DFT results

- Fe₂O₃ [Imm2, orthorhombic]: r²SCAN+U density ρ 4.81 g/cm3, decomposition energy (negative if stable) 71 meV/atom; vs experiment: Fe2O3 (α (hematite), R-3c): density = 5.26 g/cm³
- Na₂CoN [P4/mmm, tetragonal]: r2SCAN density ρ 2.39 g/cm3, decomposition energy (negative if stable) -40 meV/atom, cohesive energy 3.03 eV per atom
- chalcopyrite BeSiN2 [I-42d]: r²SCAN+rVV10 density ρ 3.26 g/cm3, decomposition energy (negative if stable) -148 meV/atom, cohesive energy 6.03 eV per atom; vs experiment: BeSiN2 (wurtzite, P63mc): density = 3.24 g/cm³ (calculated from lattice parameters, X-ray)
- Cs₂Co₂O₅ [Cccm, orthorhombic]: r²SCAN+U density ρ 4.17 g/cm3, decomposition energy (negative if stable) 117 meV/atom
- ZnMn4Fe2O7 [C2/m]: r²SCAN+U density ρ 5.70 g/cm3, decomposition energy (negative if stable) 35 meV/atom
- NaCuSb [P63/mmc]: r2SCAN density ρ 4.79 g/cm3, decomposition energy (negative if stable) 119 meV/atom, cohesive energy 2.69 eV per atom, DOS(E_F) 0.67 per eV per atom
- WMnB₂ [I4₁md, tetragonal]: r2SCAN density ρ 11.39 g/cm3, cohesive energy 6.31 eV per atom, DOS(E_F) 0.322 per eV per atom
- TlMnO₃ [Pnma, orthorhombic]: r2SCAN density ρ 9.06 g/cm3, cohesive energy 4.19 eV per atom, DOS(E_F) 0.156 per eV per atom